Computed values

Crystal & System & Functional & Remark & Result \\
\hline
amorphous SiO$_{2}$ slab bearing 4.1 OH per square nanometer of surface & band of the antisymmetric Si-C stretch of CH3 bonded to Si (mixed with the skeletal bend at Si bonded to two C and two O; rock of CH3 bonded to Si; one mode per cell) at the reacting site after the step O-H* + O-SiMe2(NMe2)* → (O)2SiMe2* + HNMe2 (earlier: SiMe2(NMe2)2 binds at O-H and loses NMe2 as HNMe2), lateral cell size 1.5 nm² & rev-vdW-DF2 & one small patch, and a learned potential made the glass; the product may have lower forms & average bond length for the stretching mode 1.855 Å \\
(111) face of silicon with one hydrogen atom chemisorbed on each outermost atom & band of the Si-H stretch of SiH bonded to three Si (one mode per cell) at the reacting site before the step Si-H* + HfCl4 → Si-HfCl3* + HCl, lateral cell size 1.2 nm² & r²SCAN+rVV10 & - & average bond length for the stretching mode 1.495 Å; Cartesian interatomic force constant along the bond 15.8 eV/Å² \\